Calculated properties

With r²SCAN, we obtain for ZrSn3S8 (space group R-3m) (remark: without LO-TO splitting) a highest phonon wavenumber at q = 0 (without LO–TO splitting) of 332 cm⁻¹.

Calculations on Hf3C2 (space group P-3m1) with GGA-PBEsol (remark: without LO-TO splitting) yield a highest phonon wavenumber at q = 0 (without LO–TO splitting) of 598 cm⁻¹.

With GGA-PBEsol, we obtain for ScInS2 (space group P63/mmc) (-1.5% biaxial strain in the (0001) plane) (remark: without LO-TO splitting) a highest phonon wavenumber at q = 0 (without LO–TO splitting) of 372 cm⁻¹.

With HSE06, we obtain for YHfInAl (space group P4mm) (remark: without LO-TO splitting) a highest phonon wavenumber at q = 0 (without LO–TO splitting) of 288 cm⁻¹.

Calculations on TiCr5 (space group C2/m) (-0.8% biaxial strain in the (010) plane) with GGA-PBEsol (remark: without LO-TO splitting) yield a highest phonon wavenumber at q = 0 (without LO–TO splitting) of 367 cm⁻¹.

With GGA-PBEsol, we obtain for Ta4Pd (space group I4/mmm) (remark: without LO-TO splitting) a highest phonon wavenumber at q = 0 (without LO–TO splitting) of 183 cm⁻¹.

Calculations on lead orthogermanate (space group P1) (on the lattice of SnPb2O4) with r²SCAN+rVV10 (remark: without LO-TO splitting) yield a highest phonon wavenumber at q = 0 (without LO–TO splitting) of 677 cm⁻¹.

With SG4, we obtain for L12 Pt3In (space group Pm-3m) (remark: without LO-TO splitting) a highest phonon wavenumber at q = 0 (without LO–TO splitting) of 190 cm⁻¹.